DFT results

## SrAu₄Zn₂Al (R-3m, rhombohedral)
DFT (r2SCAN) results
volume per atom: 19.6 Å³ per atom

## NaLiY₂Cl₈ (Cmmm, orthorhombic)
r²SCAN+rVV10 results
principal EFG component Vzz at the Na site: 0.51 ×10²¹ V/m²
EFG asymmetry (Na): 0.95
size of the Na NMR quadrupolar coupling CQ: 1.29 MHz
highest nuclear quadrupole resonance frequency of sodium: 0.736 MHz
principal EFG component Vzz at the Li site: 0.09 ×10²¹ V/m²
EFG asymmetry (Li): 0.17

## Ru2CuZn (P4mm)
DFT (r2SCAN) results
Ru 4d electron count per atom (filled states): 7.3
occupied Ru 4d band centre relative to EF: -2.90 eV
Cu 3d electron count per atom (filled states): 9.8
occupied Cu 3d band centre relative to EF: -2.92 eV
Zn 3d electron count per atom (filled states): 10
occupied Zn 3d band centre relative to EF: -7.37 eV

## Sr₂UF₈ (C2/m, monoclinic)
r²SCAN+U results
n-type DOS effective mass: 32 mₑ
effective density of states for electrons at T = 300 K: 4.6e+21 per cm³
energy separation to the next conduction band of the same spin: 0.11 eV
hole DOS effective mass: 41 mₑ
hole effective density of states (Nv) at 300 K: 6.6e+21 per cm³
valence-band separation Ev1 − Ev2 within the VBM spin channel: 0.04 eV

## Cs₃Cd₂Br₃Cl₄ (Immm, orthorhombic)
r²SCAN+rVV10 results
me*: 0.45 mₑ

## Ni₂IrInB (P4/mmm, tetragonal)
DFT (r2SCAN) results
nearest-neighbour bond length d(Ni–B): 1.97 Å
nearest-neighbour bond length d(Ir–B): 2.02 Å
nearest-neighbour bond length d(Ir–In): 2.79 Å

## TiNbSi2P2 (P4mm)
DFT (r2SCAN) results
occupied P 3p band centre relative to EF: -3.35 eV

## BaPtZn2 (R-3m)
DFT (r2SCAN) results
⟨q_Bader⟩(Ba): 1.24 e
⟨q_Bader⟩(Pt): -1.38 e
⟨q_Bader⟩(Zn): 0.07 e

## Ca₂SnN (Cmcm, orthorhombic)
DFT (r2SCAN) results
T_vis of a 10 nm film: 41 %
width of the hyperbolic region: 2.07 eV
average interband ε₂ between 800 and 2500 nm: 4.0

## BaYB₁₂ (P4/mmm, tetragonal)
DFT (r2SCAN) results
Bader volume averaged over Ba sites: 21.3 Å³
Bader volume averaged over Y sites: 15.4 Å³
Bader volume averaged over B sites: 9.1 Å³

## CrTiGeO₆ (P4₂nm, tetragonal)
r²SCAN+U results
antiferromagnetic-to-paramagnetic transition temperature: 23 K
mean-field estimate of the ordering temperature: 29 K
ΘCW: 8.5 K
total magnon bandwidth W_mag: 12 meV
speed of the fastest magnons: 2.4 km/s
smallest spin wave velocity: 1.9 km/s

## Ba₃Cr₂NpO₉ (P-3m1, trigonal)
r²SCAN+U results
principal EFG component Vzz at the Cr site: 0.04 ×10²¹ V/m²
EFG asymmetry (Cr): 0.00
size of the Cr NMR quadrupolar coupling CQ: 0.146 MHz
highest nuclear quadrupole resonance frequency of chromium: 0.073 MHz

## Mn2Co6C (Fm-3m)
DFT (r2SCAN) results
saturation magnetisation μ_0M_s: 1.72 T
P(EF): -42 %

## C13H14O3 (P-1)
r²SCAN+rVV10 results
stiffness matrix element C44: 6.4 GPa
stiffness matrix element C55: 8.4 GPa
stiffness matrix element C66: 6.3 GPa
stiffness matrix element C14: -0.3 GPa
stiffness matrix element C15: -1.5 GPa
stiffness matrix element C16: 0.0 GPa

## NiIrAu (P4/nmm, tetragonal)
DFT (r2SCAN) results
largest spin magnetic moment in an atom-centered sphere: 0.71 μB

## C₁₈H₁₄BrNO (P2₁, monoclinic)
r²SCAN+rVV10 results
n-type DOS effective mass: 5.6 mₑ
effective density of states for electrons at T = 300 K: 3.3e+20 per cm³
energy of the next conduction band above the lowest one: 0.00 eV
hole effective mass mp*: 2.0 mₑ
hole DOS effective mass: 5.8 mₑ
hole effective density of states (Nv) at 300 K: 3.5e+20 per cm³